First-principles data

gaseous Bi(SH)2⁻, singlet, anion of: bis(sulfanyl)bismuth by ωB97X-D3(BJ) -> center–ligand internuclear distance R(Bi–S) 2.549 Å, angle between two Bi–S bonds 100 degrees
vacancy-compensated Be-doped wurtzite Al0.75Sc0.25N (Be on 12.5% of cation sites, vacancies on 4.17% of N sites), fully relaxed, single Al30Sc12Be6N46 SQS, single domain by LDA (remark: not checked against measurements) -> C11 286 GPa, C12 140 GPa, C13 124 GPa, C33 180 GPa, C44 93 GPa
Cu2 In1 La2 in P4/mbm, No. 127, geometry optimized at the r²SCAN level by LAK -> Sharvin conductance per unit area through the (001) plane 0.467 ×10¹⁵ S/m², Sharvin conductance per unit area through the (100) plane 0.360 ×10¹⁵ S/m², Sharvin conductance per unit area through the (110) plane 0.349 ×10¹⁵ S/m², Sharvin conductance per unit area through the (101) plane 0.466 ×10¹⁵ S/m², Sharvin conductance per unit area through the (111) plane 0.460 ×10¹⁵ S/m²
N vacancy close to the SiO2/GaN interface for the two polar orientations of GaN, GaN side of interface 1, the Ga-face (0001) of GaN facing SiO2, 3.9 Å in, 4 Ga neighbours by r2SCAN (remark: one site in one model; not converged with the cell's size; the same calculation in HSE06 missed its lab check) -> effective Hubbard correlation energy U of the defect at charge +2 -0.04 eV
amorphous InGaZnO4 of low density (5.53 g/cm³), O atom (bonded to 2 Ga and 1 Zn at 1.87 to 1.99 Å), defect-free, quenched sample 4 by HSE06 on r2SCAN geometries (remark: such values missed their lab check; a learned potential made the glass) -> oxygen-17 quadrupolar coupling C_Q 3.87 MHz
amorphous multicomponent oxide with In, Ga and Zn cations in a mole ratio of 1:3:2, Zn atom (neighbours O at 1.92, 1.95 and 2.33 Å; H at 1.65 Å; nearest metal Zn at 2.90 Å; 1.65 Å from the defect) at an O vacancy holding one H (charge 0; as H on metal; the missing O was bonded to 1 In, 1 Ga and 1 Zn; nearest metals Zn at 1.8 Å, Ga at 1.8 Å, In at 2.5 Å, Ga at 3.1 Å and Zn at 3.2 Å) by r2SCAN (remark: not checked against measurements; a learned potential made the glass; the isotropic part lacks core polarization; this form is never the stable one in HSE06) -> ⁶⁷Zn isotropic hf coupling -11.0 MHz, ⁶⁷Zn hyperfine principal value (smallest in magnitude) -4.0 MHz, zinc-67 principal hyperfine parameter A of intermediate magnitude -13.1 MHz, ⁶⁷Zn hyperfine tensor eigenvalue of greatest magnitude -15.9 MHz
the gas-phase reaction Cu(acac)2 → Cu(acac)(CH3) + CH3C(O)CHCO, acac: acetylacetonate by transition-state theory on ωB97M(2)//PBE0-D3(BJ) with Lindemann falloff (remark: the same calculation in ωB97M-V missed its lab check on main-group rates; the saddle lies below the separated products; a bond opens before this saddle, over an unknown barrier) -> decadic logarithm of the maximum rate coefficient in s⁻¹ at 300 °C in 100 Pa of N2 -5.5
bimolecular gas-phase exchange Zn(CH3)2 + Si2H6 → ZnH(CH3) + CH3SiH2SiH3 by PBE0-D3(BJ)//ωB97X-D3(BJ) (remark: not checked against measurements) -> enthalpy of activation at 298 K (singlet pathway, from separated reactants) 127.8 kJ mol⁻¹
amorphous oxide of In and Zn in the atomic ratio 1:5, Zn atom (bonded to 4 O at 1.91 to 2.03 Å), quenched sample no. 1, free of defects by LAK on r2SCAN geometries (remark: such values missed their lab check; a learned potential made the glass) -> ⁶⁷Zn quadrupolar coupling constant C_Q 22.9 MHz
organosilicate glass (SiCOH) with one methyl group to each Si (modelled as Si22C22O33H66), reaction Si-O + H2 → Si-H + H-O of one molecule with one Si-O bond, at one 1.63 Å bond picked for a low transition state, with the attacked Si bonded to 3 O and 1 C, and the leaving O to 2 Si at an angle of 132° to the bond, at the transition state by r2SCAN+rVV10 (remark: the glass is a bond-switching model) -> net charge on the attacked Si by Bader partitioning 3.08 e, Bader charge of the leaving oxygen -1.55 e, Bader charge of the molecule's attacking hydrogen -0.62 e, Bader charge of the transferred hydrogen 0.59 e
amorphous oxide of In and Zn in the atomic ratio 1:2, O atom (neighbours Zn at 1.89 Å (which has 4 O), Zn at 1.89 Å (4 O), In at 2.03 Å (5 O); 2.69 Å from the defect) at an O vacancy holding one H (charge +1; as H on metal; the missing O was bonded to 1 In and 3 Zn; nearest metals Zn at 1.6 Å, Zn at 2.3 Å, In at 2.3 Å, Zn at 2.9 Å and Zn at 3.6 Å) by r2SCAN (remark: not checked against measurements; a learned potential made the glass; includes a lasting rearrangement of the glass; without the cell's charged background, about 0.2 eV higher per unit of positive charge; with the core hole its sign may differ) -> initial-state O 1s core-level shift (CLS) from the mean O binding energy in the defect-free film -0.26 eV, O 1s binding energy shift in the initial-state approximation, relative to the same atom without the defect -0.26 eV
zinc-blende InP, P self-interstitial, charge +2, spin 1/2, about C3v symmetry, nucleus: P with 4 In at 2.56 to 2.57 Å, 3.19 Å from the atom with the most spin by DD-PBE0 on HSE06 geometries (remark: this charge is never the stable one; the isotropic part lacks core polarization) -> isotropic ³¹P hyperfine coupling constant 76.1 MHz, ³¹P anisotropic hyperfine coupling constant b (A∥ = a + 2b) 3.43 MHz